- tetragonal Cu4Pt5 (I4/mmm, tetragonal), (100)-oriented surface, slab thickness = 4.0 Å: DFT (r2SCAN) ⟨dNN⟩ 2.544 Å, vertical distance between the film's topmost and bottommost nuclei 2.672 Å, shortest interatomic distance 2.435 Å
- orthorhombic PtLa2As (Cmcm, orthorhombic), (001)-oriented surface, slab thickness = 8.7 Å: DFT (r2SCAN) ⟨dNN⟩ 2.918 Å, vertical distance between the film's topmost and bottommost nuclei 6.698 Å, shortest interatomic distance 2.892 Å
- orthorhombic GaTi2 (Cmcm, orthorhombic), (001)-oriented surface, slab thickness = 6.8 Å: DFT (r2SCAN) ⟨dNN⟩ 2.711 Å, vertical distance between the film's topmost and bottommost nuclei 4.705 Å, shortest interatomic distance 2.646 Å
- rhombohedral RhCoLa2O6 (R-3, rhombohedral), (11-20)-oriented surface, slab thickness = 5.6 Å: DFT (r2SCAN) ⟨dNN⟩ 2.015 Å, vertical distance between the film's topmost and bottommost nuclei 4.795 Å, shortest interatomic distance 1.803 Å
- rhombohedral BiLa2Te (R-3m, rhombohedral), (11-20)-oriented surface, slab thickness = 9.2 Å: DFT (r2SCAN) ⟨dNN⟩ 3.213 Å, vertical distance between the film's topmost and bottommost nuclei 7.336 Å, shortest interatomic distance 3.146 Å
- monoclinic GaZnFe4 (C2/m, monoclinic), (010)-oriented surface, slab thickness = 4.0 Å: DFT (r2SCAN) ⟨dNN⟩ 2.445 Å, vertical distance between the film's topmost and bottommost nuclei 2.289 Å, shortest interatomic distance 2.400 Å
- rhombohedral BiInTe2 (R3m, rhombohedral), (11-20)-oriented surface, slab thickness = 11.0 Å: hybrid DFT (HSE06) ⟨dNN⟩ 2.993 Å, vertical distance between the film's topmost and bottommost nuclei 9.233 Å, shortest interatomic distance 2.919 Å
- orthorhombic Al5NP3As (Imm2, orthorhombic), (100)-oriented surface, slab thickness = 5.6 Å: DFT (PBEsol) ⟨dNN⟩ 2.216 Å, vertical distance between the film's topmost and bottommost nuclei 4.542 Å, shortest interatomic distance 1.875 Å
- orthorhombic CdTlSb (Pnma, orthorhombic), (010)-oriented surface, slab thickness = 7.4 Å: DFT (r2SCAN) ⟨dNN⟩ 2.988 Å, vertical distance between the film's topmost and bottommost nuclei 5.282 Å, shortest interatomic distance 2.823 Å
- tetragonal samarium oxybromide (P4/nmm, tetragonal), (100)-oriented surface, slab thickness = 7.8 Å: DFT (PBEsol) ⟨dNN⟩ 2.478 Å, vertical distance between the film's topmost and bottommost nuclei 5.825 Å, shortest interatomic distance 2.162 Å
- rhombohedral CuCs5As2 (R-3m, rhombohedral), (10-10)-oriented surface, slab thickness = 7.1 Å: DFT (r2SCAN) ⟨dNN⟩ 3.071 Å, vertical distance between the film's topmost and bottommost nuclei 10.78 Å, shortest interatomic distance 2.269 Å
- monoclinic GaIn3PSb3 (Cm, monoclinic), (010)-oriented surface, slab thickness = 4.4 Å: DFT (r2SCAN) ⟨dNN⟩ 2.564 Å, vertical distance between the film's topmost and bottommost nuclei 3.481 Å, shortest interatomic distance 2.324 Å